{"formula": "KN2Ta", "sg": "R-3m", "xc": "r2SCAN", "E_form [eV atom⁻¹]": -1.02}
{"formula": "Pd3Pt2Y", "sg": "P6/mmm", "xc": "r2SCAN", "E_form [eV atom⁻¹]": -0.60}
{"formula": "Ta8Ni23", "sg": "P4/mmm", "case": "no spin", "xc": "r2SCAN", "E_form [eV atom⁻¹]": -0.30}
{"formula": "Hf6N2Te", "sg": "C2221", "xc": "r2SCAN", "E_form [eV atom⁻¹]": -1.03}
{"formula": "Si2W", "sg": "Fddd", "xc": "r2SCAN", "E_form [eV atom⁻¹]": -0.29, "lab value": "Si2W (tetragonal, I4/mmm): formation enthalpy -92.9 kJ/mol"}
{"formula": "GeHoNaSnTe4", "sg": "P2/m", "xc": "r2SCAN+rVV10", "E_form [eV atom⁻¹]": -0.85}
{"formula": "Ba3O4Pt", "sg": "I4/mmm", "xc": "r2SCAN", "E_form [eV atom⁻¹]": -2.29}
{"formula": "Hf2O6Zr", "sg": "Pbcn", "xc": "HSE06", "E_form [eV atom⁻¹]": -3.60}
{"formula": "KSrCaYTe4", "sg": "P2/m", "xc": "r2SCAN+rVV10", "E_form [eV atom⁻¹]": -1.81}
{"formula": "Sr2BeSiH2", "sg": "P63/mmc", "xc": "r2SCAN+rVV10", "E_form [eV atom⁻¹]": -0.48}
{"formula": "K2O8P2Zr", "sg": "P-3", "xc": "r2SCAN+rVV10", "E_form [eV atom⁻¹]": -2.85}
{"formula": "Heusler MnNi2Sb", "sg": "Fm-3m", "xc": "r2SCAN", "E_form [eV atom⁻¹]": -0.19}